Simulation summary

formula, space group, case, method, remark, DOS near E_F (about ±0.4 eV) [states/eV per atom]
bcc In, -, -, PBE+D3, doubtful, 0.502
GeSb2Te4, R-3m, "Si substituting for Sb, 1 in 8", AM05, -, 0.408